{"formula": "antiperovskite Fe4N", "xc": "r2SCAN meta-GGA", "rms Fermi velocity [10⁵ m/s]": 3.08, "difference in squared plasma frequency (majority spin minus minority spin) [eV²]": 2.9}
{"formula": "tetragonal Rb2Cl4O4", "sg": "I-42m", "xc": "HSE06 hybrid DFT", "remark": "without LO-TO splitting", "highest phonon wavenumber at q = 0 (without LO–TO splitting) [1/cm]": 1138}
{"formula": "wolframite-type TaScO4", "sg": "P2/c", "xc": "r2SCAN with independent particles and HSE06's gap", "Abbe number (ν_d)": 36.5}
{"formula": "CsNaTiSe3", "sg": "Cmcm", "xc": "r2SCAN+rVV10", "heat of formation [eV per atom]": -1.42}